DFT results

Formula & Space group & Case & Method & Remark & Result \\
\hline
GaAs–32% AlAs solid solution with 10^20.4 cm⁻³ Mg doping, grown at 900 °C (anion share 0.5) & - & - & VASP (PBEsol with hybrid band edges) & - & log₁₀(p/cm⁻³) 18.87; acceptor ionization energy E_A 0.0323 eV; chemical-potential supersaturation 0.328 eV \\
trigonal Sc4O5S & P-3m1 & - & hybrid DFT (HSE06) & - & calculated bandgap energy 3.2 eV \\
Ba2LaYPd4 & Pmm2 & - & DFT (r2SCAN) & - & ρ_calc 6.96 g/cm³; decomposition energy (negative if stable) 26 meV atom⁻¹; cohesive energy per atom 4.28 eV atom⁻¹; density of states at the Fermi level 0.60 per eV per atom \\
rhombohedral Y3S2F5 & R-3m & - & DFT (r2SCAN) & - & ΔE_f -3.8 eV atom⁻¹ \\
tetragonal Pb2Au(211) surface & I4/mcm & - & DFT (PBE) & - & surface formation energy 0.4 J/m^2 \\
tetragonal Sr3O5C & I4/mcm & - & DFT (r2SCAN) & - & ΔE_f -2.6 eV atom⁻¹ \\
tetragonal CuNi5Si2(112) surface & P4/mmm & spin-unpolarized & DFT (PBE) & - & work function φ 5.0 eV \\
GaAs with 1×10¹³ cm⁻³ Ge at +0.4% strain & - & - & effective-mass theory with HSE06 parameters and dopant level & the next with an even envelope & energy splitting to the next level 17.2 meV \\